Compound	Case	Theory	Atomic spin population (Voronoi partitioning) [electrons]
monoclinic HfO₂	S–W defect pair (S_O–W_Hf), charge 0, spin 1, on the O site with 3 Hf at a mean 2.08 Å, about C1 symmetry, nucleus: W with 6 O at 2.07 to 2.18 Å and 1 S at 2.28 Å, part of the defect and with the most spin	DD-PBE0 on HSE06 geometries	1.468